First-principles data

At the r2SCAN+rVV10 level, an N atom (in C6H19N3Sb; bonded to 2 C and Sb; accepting an H bond from O) of reacted Sb(NMe2)3 (turned into C6H19N3Sb (with H from the slab, on O)) on OH-terminated α-cristobalite SiO<sub>2</sub>(101) bearing 4.9 single Si–OH groups per square nanometer (at a coverage of 0.61/nm²) (remark: other products may be lower) shows a d(N–C) of 1.46 Å, a d(N–Sb) of 2.09 Å, a H···A distance as acceptor A in O–H···A of 1.62 Å and a vertical position with respect to the top non-H surface atom prior to adsorption of 1.8 Å.